Computed values

Compound, Space group, System, Functional, Remark, Result
an adatom of H on free-standing monolayer 1T-ZrS2, -, -, HSE06, "such sites, shapes and spins missed their lab check", "net spin magnetic moment (q = +1) 0.0 Bohr magnetons; separation between the H atom and its closest neighbour, S, for q = +1 1.34 Å; Δz of H above the outermost atomic plane (q = +1) 1.29 Å; QB(H) at q = +1 0.09 e; net spin magnetic moment (q = -1) 0.0 Bohr magnetons; separation between the H atom and its closest neighbour, Zr, for q = -1 1.81 Å"
electron-induced dipolar dissociation of gaseous VOBr2 into O⁻ and VBr2⁺, -, -, PBE0-D3(BJ)//ωB97X-D3(BJ), not checked against measurements, thermodynamic threshold energy at 0 K 12.97 eV
uncovered (0001) face of ruthenium, -, "C atom (in CO; bonded to O, and to Ru of the surface; one of 2 alike) of the adsorbed product of the step W(CO)5* → W(CO)4* + CO* (earlier: W(CO)6 dissociates at its bond to CO), adsorption density 0.99 nm⁻²", r2SCAN+rVV10, the product may have lower forms, internuclear distance of the carbon-oxygen bond 1.15 Å; length of the C-Ru bond to the substrate 1.88 Å; vertical offset Δz from the highest non-H atom of the pre-adsorption surface 2.0 Å
the gas-phase dissociation GeHMeCl2 → GeHCl2 + CH3, -, -, B2GP-PLYP-D3(BJ)//ωB97X-D3(BJ), not checked against measurements, BDE at 0 K 3.35 eV
a-SiO2 functionalized with OH at 4.1 groups/nm², -, "Si atom (bonded to 2 F, and to O of the surface) of intact adsorbed SiF2, adsorption density 0.69 nm⁻²", HSE06 ΔSCF on r2SCAN+rVV10 geometries, "not checked against measurements; one small patch, and a learned potential made the glass; the surface is metastable, as it has a lower form; at best metastable, as a reacted form is lower", shift in Si 2p3/2 core ionisation energy relative to silicon attached to 2 F in SiF2 gas -2.23 eV
cubic SrTiO3, "Pm-3m, cubic", substitutional Y impurity at the Ti site (Y_Ti), r2SCAN with HSE06 band edges + a polaron self-interaction correction, less sure for a partly filled d or f shell; the host's gap is unsure; this method missed its lab check, transition level ε(0/−) measured from the VBM 0.37 eV; transition level ε(0/−) measured down from the CBM 2.96 eV
orthorhombic Sc3P2, "Pnma, orthorhombic", "DFT-r2SCAN optimised structure, b0 < a0 < c0", LAK, -, "ρλ along the a axis at constant λ 58.5 ×10⁻¹⁶ Ω m²; ρ₀λ product along b (constant mean free path approximation) 16.3 ×10⁻¹⁶ Ω m²; (ρ₀λ)_c, constant mean free path 58.7 ×10⁻¹⁶ Ω m²; ρλ product (constant mean free path, from the direction-averaged conductivity) 31.5 ×10⁻¹⁶ Ω m²"
fragmentation of adsorbed CH2C(CH2)NCHC into CH2C(CH2)N and CHC adspecies on Si-terminated NiSi2(111), -, -, r2SCAN+rVV10//rev-vdW-DF2, not checked against measurements, ΔE_rxn (species adsorbed separately) 0.45 eV
amorphous In-Zn-O with In:Zn = 1:2, -, "Zn atom (bonded to 4 O; 3.87 Å from the defect) at an O vacancy holding two H (charge +2; as one H on metal and a hydroxyl; the missing O was bonded to 2 In and 2 Zn; nearest metals Zn at 1.9 Å, In at 2.0 Å, In at 2.3 Å, Zn at 3.0 Å and Zn at 3.5 Å)", LAK on r2SCAN geometries, such values missed their lab check; a learned potential made the glass, zinc-67 quadrupolar coupling C_Q -7.0 MHz
*SiFI2 → *SiI2 + *F on NbSi2(10-12) (Si-terminated), -, -, harmonic transition-state theory on optB88-vdW//rev-vdW-DF2, the same calculation in rev-vdW-DF2 missed its lab check on barriers, log10 kf(200 °C) in s⁻¹ 6.4; log10 kf(300 °C) in s⁻¹ 7.5; log10 kf(400 °C) in s⁻¹ 8.3
Co(tmeda) adsorbed on Co/Si-terminated CoSi2(110), -, tmeda: tetramethylethylenediamine, optB88-vdW//rev-vdW-DF2, the same calculation in rev-vdW-DF2 missed its lab check, "formation energy referenced to solid Co and gas-phase CH4, NH3 and H2 3.62 eV"
the aqueous cleavage of the Si-O bond of Si(CH3)3-OSiH3 (a cluster model of a low-k organosilicate) by NH2OH (by its O), -, "3 further explicit waters, etchant at 1 mol/L, associative path", PBE0-D3(BJ)/SMD//B3LYP-D4, this method missed its lab check; the change with temperature is unreliable, log10 of the pseudo-first-order Eyring rate constant per bond in s⁻¹ at 80 °C and 1 mol/L etchant -5.3
amorphous InGaZnO4 of low density (5.24 g/cm³), -, "O atom (bonded to 2 Ga and 1 Zn; 3.15 Å from the defect) at interstitial H (charge -1; as a hydroxyl; nearest metals Zn at 2.4 Å, Zn at 2.4 Å, Ga at 2.6 Å, In at 2.9 Å and In at 3.5 Å)", LAK on r2SCAN geometries, "such values missed their lab check; a learned potential made the glass; it may ionize in a larger cell; metals trap two of the electrons, and in HSE06 such forms are almost never as stable as charge +1", nuclear quadrupole coupling constant C_Q of ¹⁷O 5.00 MHz
V_O defect in the interface region of a-Al2O3 on a-SiO2, -, "at a depth of 5.4 Å in amorphous Al2O3 from interface 2, 2-fold coordinated by Al", HSE06, one site in one model; a nearby site is lower; a lower state of another sort isn't counted; includes a wider rearrangement of the stack; not converged with the cell's size; a lower structure may be missing; this method missed its lab check, "trap energy ET − EV for the +2/0 transition, with respect to the a-Al2O3 valence band 4.26 eV; E_CBM(a-Al2O3) − ε(+2/0) 1.18 eV; trap energy ET − EV for the +2/0 transition, with respect to the a-SiO2 valence band 4.75 eV; E_CBM(a-SiO2) − ε(+2/0) 2.72 eV"
dimer-reconstructed Si(100)-(2×1) surface with each dimer atom capped by one F, -, "etch step (*Si)2(*SiF)Si• + CCl4(g) → (*Si)2(*SiF)SiCl + CCl3(g) (the dangling bond taking Cl from CCl4), lateral cell area of 1.18 nm²", rev-vdW-DF2//r2SCAN+rVV10, not checked against measurements, "binding energy of the reactant on the surface before reaction (negative if bound) -0.40 eV; ΔE_rxn (separated reactants → separated products) -1.16 eV; ΔE from separated reactants to adsorbed products, prior to desorption -1.37 eV; desorption energy of the product molecule 0.20 eV"
the gas-phase reaction NbF5(py) → NbF5 + pyridine, -, py: pyridine, r2SCAN-D4//PBE0-D3(BJ), not checked against measurements, bond dissociation enthalpy (BDE) at 298 K 122.8 kJ/mol
"SiMe2Cl2 adsorbed on bare cubic TaN(100), distorted", -, "coverage 0.65 per nm², intact", rev-vdW-DF2, "the same calculation in r2SCAN+rVV10 missed its lab check; partly dissociated, with a bond stretched by over 18%; the thin slab distorts; the surface is metastable, as it has a lower form; at best metastable, as a reacted form is lower in r2SCAN+rVV10", "electronic adsorption energy ΔE_ads, exothermic negative -2.14 eV"
"one tin atom on an unsupported 1T-HfS2 monolayer with two sulfur vacancies, one on each side, at the closest possible distance", -, -, HSE06+rVV10 on r2SCAN+rVV10 geometries, the same calculation in r2SCAN+rVV10 missed its lab check; may not be converged, "binding strength at the deepest site, measured from the isolated atom (positive if bound) 3.38 eV; energy of the transition state for crossing the sheet, with the free atom as zero -2.64 eV; ΔE_min (ref. adatom on pristine sheet) -1.50 eV; transition-state energy of through-layer migration, adatom on the pristine layer as reference -0.75 eV"
heavily doped Si (Fd-3m) with Sn substituting for 1.85% of the host atoms (9.2×10²⁰ cm⁻³), -, "periodic dopants in the neutral charge state, lattice vectors of the r2SCAN-relaxed undoped host, spin-orbit effects omitted", LAK on r2SCAN geometries, the same calculation in HSE06 missed its lab check, calculated ΔEg on doping (host-like band edges) -0.070 eV
amorphous In-Ga-O with In:Ga = 3:1, -, "O atom (neighbours In at 2.09 Å (which has 4 O), In at 2.10 Å (5 O), In at 2.27 Å (6 O), In at 2.52 Å (6 O); 2.82 Å from the defect) at an O vacancy (charge +1; the missing O was bonded to 4 In; nearest metals In at 2.0 Å, In at 2.3 Å, In at 2.6 Å, In at 3.4 Å and In at 3.9 Å)", HSE06 on r2SCAN geometries, a learned potential made the glass; it may ionize in a larger cell; this form is never the stable one in HSE06, s-channel spin population in the atom's projector augmented-wave sphere 0.006 electrons; l = 1 projected spin population in the atom's PAW augmentation sphere 0.040 electrons
the gas-phase dissociative ionization e⁻ + BCl2(OH2) → BCl(OH2) + Cl⁺ + 2 e⁻, -, -, ωB97M-V//ωB97X-D3(BJ), "not checked against measurements; a ligand is only loosely held, with no true bond", thermodynamic threshold energy at 0 K 16.59 eV
amorphous In-Ga-O with In:Ga = 1:2, -, "O atom (bonded to 1 In and 2 Ga; 3.22 Å from the defect) (the lower in coupling of 2 such) at an O vacancy holding one H (charge +1; as H on metal; the missing O was bonded to 1 In and 2 Ga; nearest metals Ga at 1.9 Å, Ga at 2.0 Å, In at 2.3 Å, In at 3.3 Å and Ga at 3.5 Å)", r2SCAN, such values missed their lab check; a learned potential made the glass, nuclear quadrupole coupling constant C_Q of ¹⁷O -5.37 MHz; quadrupolar asymmetry parameter ηQ 0.80
HfZrO4, Pc, "W on Hf's site, net spin 2 μB at charge -2 and 1 μB at charge -3", HISS, "one charge is never the lowest (negative U); from an extrapolated curve; such barriers missed their lab check, and real ones can be far lower", Marcus barrier height for electron trapping at the defect with charge -2 0.13 eV
H⁻ production by DEA to gas-phase CH2SH with HSCH as the neutral fragment, -, parent molecule: sulfanylmethyl radical, B2GP-PLYP-D3(BJ)//ωB97X-D3(BJ), not checked against measurements, thermodynamic threshold energy at 0 K 3.25 eV
bilayer of α-In2Se3-type Ga2S3 (fourfold side up) on α-In2Se3-type Ga2S3 (fourfold side down) in AbBcA CaBbC stacking, -, "stacking sequence read from the bottom up, capital letters denote anions", LDA, not checked against measurements, energy relative to AbBcA BcAaB stacking 10.04 meV per unit cell; interlayer gap Δz between the interfacial atomic planes 3.009 Å; interlayer shear phonon frequency with the layers treated as rigid 15.1 cm⁻¹; interlayer breathing mode of rigid layers 28.9 cm⁻¹
"aqueous conversion of [Sn(NO3)(OH)3(H2O)2] (octahedral, singlet, ligand bound by 1 O) to [Sn(NO3)(OH)3(H2O)] (trigonal bipyramidal, singlet, ligand bound by 1 O)", -, "balanced by liquid water; ligand, in any protonation state: nitrate", ωB97M-V/SMD//B3LYP-D4 with no outer waters, not checked against measurements, standard Gibbs free energy change at 25 °C 10.8 kJ/mol
a-HfO2 functionalized with OH at 6.7 groups/nm², -, "N atom (bonded to 2 C and Hf; one of 2 alike) of intact adsorbed Hf(NMe2)4, adsorption density 0.84 nm⁻²", r2SCAN ΔSCF on r2SCAN+rVV10 geometries, "its lab check passed, but had no case like this; one small patch, and a learned potential made the glass; at best metastable, as a reacted form is lower; a bond of the surface opens", N 1s XPS binding energy referred to the vacuum level of the surface before adsorption and calibrated to a single measured peak 402.18 eV
Al(C2H5)3Cl adsorbed on Al-terminated θ-CuAl2(001), -, -, r2SCAN+rVV10//rev-vdW-DF2, the same calculation in rev-vdW-DF2 missed its lab check, "formation energy referenced to solid Al and gas-phase CH4, HCl and H2 2.00 eV"
SiH3N(C(CH3)(NCH(CH3)2))(CH(CH3)2) adsorbed on Co/Si-terminated CoSi(100), -, -, rev-vdW-DF2, "some starts fell apart, so it may be short-lived", nearest-neighbour N_ads–Co_surf distance 1.97 Å; nearest-neighbour N_ads–Si_surf distance 2.05 Å; nearest-neighbour Si_ads–Co_surf distance 2.20 Å; shortest adsorbate-surface Si-Si bond length 2.72 Å; nearest-neighbour H_ads–Co_surf distance 1.52 Å; length of the longest C-C bond within the adsorbed species 1.53 Å
gas-phase dissociation CF3CF=CH2⁺ → CH2CFCF2⁺ + F, -, "parent molecule: 2,3,3,3-tetrafluoropropene", ωB97M-V//ωB97X-D3(BJ), not checked against measurements, D(0 K) 2.38 eV
bare monoclinic ZrO2(-111), -, "ordered monolayer of the thiol C11H24S (R-SH → RS* + H*, R = undecyl, H* on a surface anion)", optB88-vdW on rev-vdW-DF2 geometries, "not checked against measurements; a small difference, which magnifies errors; at one density or more, protons moved, so the layer isn't quite the equation's product", "reaction energy ΔEr per molecule inserted into the monolayer (from 2.25 to 4.51 molecules/nm², negative if downhill) -2.1 eV"
amorphous phase of In-Ga-Zn-O with 1:3:2 cation stoichiometry, -, "In atom (with a share of the trapped electrons; neighbours O at 2.12, 2.15 and 2.23 Å; nearest metal Ga at 2.67 Å; 1.44 Å from the defect) at an O vacancy (charge 0; the missing O was bonded to 2 In, 1 Ga and 1 Zn; nearest metals In at 1.4 Å, Ga at 1.6 Å, In at 2.5 Å, Zn at 2.6 Å and Ga at 3.7 Å)", r2SCAN ΔSCF, not checked against measurements; a learned potential made the glass, In 3d XPS binding energy shift vs. the mean over In atoms in the defect-free film -0.04 eV